{"formula": "HfZrO4", "sg": "Pc", "case": "F on O's site next to Ta on Hf's site, polar orthorhombic phase, Hf and Zr in alternate (001) planes, charge -1, spin 1/2, on the O site with 2 Hf and 2 Zr at a mean 2.19 Å, about C1 symmetry, nucleus: Zr with 7 O at 2.04 to 2.31 Å, 3.17 Å from the atom with the most spin", "xc": "PBEsol on HSE06 geometries", "remark": "hardly checked against measurements for such a metal; this charge is never the stable one; the isotropic part lacks core polarization", "⁹¹Zr anisotropic hyperfine coupling constant b (A∥ = a + 2b) [MHz]": -5.65}
{"formula": "monoclinic zirconium dioxide", "sg": "P21/c, no. 14", "case": "defect pair of an O vacancy and a substitutional Mg impurity at the Zr site, charge -1, spin 1/2, on the O site with 3 Zr at a mean 2.09 Å, about C1 symmetry, nucleus: Zr with 6 O at 2.05 to 2.26 Å, 3.43 Å from the atom with the most spin", "xc": "r²SCAN on HSE06 geometries", "remark": "hardly checked against measurements for such a metal; the orbital term is left out, and may be large; the isotropic part lacks core polarization; in a test radical the isotropic part was over 25% off the all-electron value", "⁹¹Zr anisotropic hyperfine coupling constant b (A∥ = a + 2b) [MHz]": -11.4}